Calculated properties

| formula | case | theory | remark | result |
|---|---|---|---|---|
| amorphous indium gallium zinc oxide with an atomic ratio of In:Ga:Zn = 3:1:2 | O atom (bonded to 1 Ga and 2 Zn; 2.82 Å from the defect) at an O vacancy holding two H (charge 0; as two H on metals; the missing O was bonded to 2 In, 1 Ga and 1 Zn; nearest metals In at 2.1 Å, In at 2.1 Å, Ga at 2.3 Å, Zn at 2.8 Å and Ga at 3.3 Å) | LAK on r²SCAN geometries | such values missed their lab check; a learned potential made the glass; includes a lasting rearrangement of the glass | ¹⁷O C_Q -2.90 MHz |
| amorphous indium gallium zinc oxide with an atomic ratio of In:Ga:Zn = 2:1:1 | O atom (bonded to 2 In, 1 Ga and 1 Zn at 1.93 to 2.16 Å), pristine, quenched model 5 | HSE06 on r²SCAN geometries | such values missed their lab check; a learned potential made the glass | ¹⁷O C_Q 1.64 MHz |
| amorphous In-Ga-Zn oxide (In:Ga:Zn = 1:1:4) | O atom (bonded to 2 In, 1 Ga and 1 Zn; 3.18 Å from the defect) at an O vacancy (charge 0; the missing O was bonded to 1 Ga and 3 Zn; nearest metals Zn at 1.5 Å, Ga at 1.6 Å, Zn at 2.2 Å, Zn at 2.6 Å and Zn at 2.8 Å) | LAK on r²SCAN geometries | such values missed their lab check; a learned potential made the glass; includes a lasting rearrangement of the glass | ¹⁷O C_Q -1.50 MHz |
| amorphous InGaZnO4 | O atom (bonded to 2 In, 1 Ga and 1 Zn; 3.43 Å from the defect) at an O vacancy holding one H (charge -1; as H on metal; the missing O was bonded to 1 In, 1 Ga and 1 Zn; nearest metals Ga at 1.4 Å, In at 1.7 Å, Zn at 2.2 Å, Zn at 3.3 Å and In at 3.5 Å) | HSE06 on r²SCAN geometries | such values missed their lab check; a learned potential made the glass; metals trap two of the electrons, and in HSE06 such forms are almost never as stable as charge +1 | ¹⁷O C_Q 3.78 MHz |
| amorphous indium gallium zinc oxide with an atomic ratio of In:Ga:Zn = 1:2:1 | O atom (bonded to 1 In, 2 Ga and 1 Zn; 2.35 Å from the defect) at an O vacancy holding two H (charge 0; as two H on metals; the missing O was bonded to 1 Ga and 3 Zn; nearest metals Zn at 1.7 Å, Zn at 1.9 Å, Zn at 1.9 Å, Ga at 2.4 Å and In at 3.5 Å) | LAK on r²SCAN geometries | such values missed their lab check; a learned potential made the glass; includes a lasting rearrangement of the glass | ¹⁷O C_Q -3.07 MHz |
| amorphous indium gallium zinc oxide with an atomic ratio of In:Ga:Zn = 5:1:3 | O atom (bonded to 2 In and 2 Zn at 1.98 to 2.20 Å), pristine, quenched model 1 | LAK on r²SCAN geometries | such values missed their lab check; a learned potential made the glass | ¹⁷O C_Q 2.28 MHz |
| amorphous form of In2O3 | O atom (bonded to 4 In at 2.08 to 2.18 Å), pristine, quenched model 1 | r²SCAN with semicore states | such values missed their lab check; a learned potential made the glass | ¹⁷O C_Q -2.02 MHz |
| amorphous indium gallium zinc oxide with an atomic ratio of In:Ga:Zn = 1:4:1 | O atom (bonded to 2 In and 1 Ga; 3.15 Å from the defect) at an O vacancy (charge 0; the missing O was bonded to 1 In and 2 Ga; nearest metals In at 1.1 Å, Ga at 1.5 Å, Ga at 3.2 Å, Ga at 3.3 Å and Ga at 3.4 Å) | LAK on r²SCAN geometries | such values missed their lab check; a learned potential made the glass; includes a lasting rearrangement of the glass | ¹⁷O C_Q 4.43 MHz |
| amorphous In-Ga-Zn oxide (In:Ga:Zn = 4:2:3) | O atom (bonded to 2 In and 2 Zn; 3.31 Å from the defect) at an O vacancy (charge +2; the missing O was bonded to 2 In, 1 Ga and 1 Zn; nearest metals Zn at 2.0 Å, In at 2.3 Å, In at 2.4 Å, Ga at 2.5 Å and Ga at 2.7 Å) | r2SCAN meta-GGA | such values missed their lab check; a learned potential made the glass | ¹⁷O C_Q 3.74 MHz; electric-field-gradient (EFG) asymmetry η 0.43 |
| In-Zn-O in the amorphous phase (In:Zn at. ratio 2:1) | O atom (bonded to 3 In at 2.05 to 2.34 Å), pristine, quenched model 1 | HSE06 on r²SCAN geometries | such values missed their lab check; a learned potential made the glass | ¹⁷O C_Q -4.44 MHz |
| amorphous In-Ga-Zn oxide (In:Ga:Zn = 2:1:2) | O atom (bonded to 3 In; 3.06 Å from the defect) at an O vacancy (charge 0; the missing O was bonded to 3 In and 1 Ga; nearest metals Ga at 1.6 Å, In at 1.9 Å, In at 2.4 Å, In at 2.4 Å and Ga at 3.5 Å) | r2SCAN meta-GGA | such values missed their lab check; a learned potential made the glass | ¹⁷O C_Q 5.51 MHz; electric-field-gradient (EFG) asymmetry η 0.78 |
| amorphous indium gallium zinc oxide with an atomic ratio of In:Ga:Zn = 1:3:2 | O atom (bonded to 3 Ga at 1.86 to 1.93 Å), pristine, quenched model 5 | r2SCAN meta-GGA | such values missed their lab check; a learned potential made the glass | ¹⁷O C_Q 5.74 MHz; electric-field-gradient (EFG) asymmetry η 0.06 |
| amorphous In-Ga-Zn oxide (In:Ga:Zn = 1:1:2) | O atom (bonded to 1 In, 2 Ga and 1 Zn at 1.88 to 2.32 Å), defect-free, quenched sample 1 | LAK on r²SCAN geometries | such values missed their lab check; a learned potential made the glass | ¹⁷O C_Q -2.39 MHz |
| amorphous indium gallium zinc oxide with an atomic ratio of In:Ga:Zn = 4:1:1 | O atom (bonded to 4 In; 3.63 Å from the defect) at interstitial H (charge -1; as a hydroxyl; nearest metals In at 2.5 Å, Zn at 2.6 Å, In at 2.7 Å, In at 2.7 Å and In at 3.0 Å) | HSE06 on r²SCAN geometries | such values missed their lab check; a learned potential made the glass; it may ionize in a larger cell; metals trap two of the electrons, and in HSE06 such forms are almost never as stable as charge +1; the sign means little, as η is near 1 | ¹⁷O C_Q 2.41 MHz |
| amorphous In-Ga-Zn oxide (In:Ga:Zn = 5:1:6) | O atom (bonded to 1 In, 1 Ga and 1 Zn; 2.83 Å from the defect) at interstitial H (charge -1; as H on metal; nearest metals Zn at 1.7 Å, In at 2.0 Å, In at 2.8 Å, In at 3.0 Å and Zn at 3.1 Å) | r2SCAN meta-GGA | such values missed their lab check; a learned potential made the glass; usually not the lowest form at this charge | ¹⁷O C_Q -3.43 MHz; electric-field-gradient (EFG) asymmetry η 0.53 |
| In-Ga-O in the amorphous phase (In:Ga at. ratio 3:1) | O atom (bonded to 2 In and 1 Ga at 1.83 to 2.17 Å), pristine, quenched model 1 | HSE06 on r²SCAN geometries | such values missed their lab check; a learned potential made the glass | ¹⁷O C_Q 5.23 MHz |
| amorphous indium gallium zinc oxide with an atomic ratio of In:Ga:Zn = 2:2:1 | O atom (bonded to 2 In and 1 Ga at 1.89 to 2.25 Å), pristine, quenched model 6 | LAK on r²SCAN geometries | such values missed their lab check; a learned potential made the glass | ¹⁷O C_Q 4.11 MHz |
| In-Ga-O in the amorphous phase (In:Ga at. ratio 2:1) | O atom (bonded to 3 In and 1 Ga; 3.25 Å from the defect) at interstitial H (charge -1; as H on metal; nearest metals In at 1.8 Å, In at 2.2 Å, Ga at 2.3 Å, In at 2.6 Å and Ga at 3.5 Å) | LAK on r²SCAN geometries | such values missed their lab check; a learned potential made the glass; usually not the lowest form at this charge | ¹⁷O C_Q -2.10 MHz |
| amorphous indium gallium zinc oxide with an atomic ratio of In:Ga:Zn = 1:3:6 | O atom (bonded to 1 In, 1 Ga and 2 Zn at 1.84 to 2.34 Å), pristine, quenched model 1 | r²SCAN with semicore states | such values missed their lab check; a learned potential made the glass | ¹⁷O C_Q -3.42 MHz |
| In-Zn-O in the amorphous phase (In:Zn at. ratio 1:1) | O atom (bonded to 4 In; 3.49 Å from the defect) at interstitial H (charge -1; as H on metal; nearest metals In at 1.8 Å, Zn at 2.3 Å, Zn at 2.6 Å, Zn at 2.7 Å and In at 3.2 Å) | HSE06 on r²SCAN geometries | such values missed their lab check; a learned potential made the glass; usually not the lowest form at this charge; the sign means little, as η is near 1 | ¹⁷O C_Q 1.02 MHz |
| amorphous indium gallium zinc oxide with an atomic ratio of In:Ga:Zn = 3:1:1 | O atom (bonded to 3 In and 1 Ga; 3.32 Å from the defect) at an O vacancy (charge +2; the missing O was bonded to 3 In; nearest metals In at 2.6 Å, In at 2.6 Å, In at 2.7 Å, In at 3.1 Å and In at 3.5 Å) | r2SCAN meta-GGA | such values missed their lab check; a learned potential made the glass | ¹⁷O C_Q -1.69 MHz; electric-field-gradient (EFG) asymmetry η 0.41 |
| In-Zn-O in the amorphous phase (In:Zn at. ratio 1:3) | O atom (bonded to 3 Zn; 3.50 Å from the defect) at an O vacancy holding one H (charge -1; as H on metal; the missing O was bonded to 4 Zn; nearest metals Zn at 1.3 Å, Zn at 1.7 Å, Zn at 1.7 Å, Zn at 2.8 Å and In at 3.3 Å) | HSE06 on r²SCAN geometries | such values missed their lab check; a learned potential made the glass; it may ionize in a larger cell; metals trap two of the electrons, and in HSE06 such forms are almost never as stable as charge +1; includes a lasting rearrangement of the glass | ¹⁷O C_Q 4.57 MHz |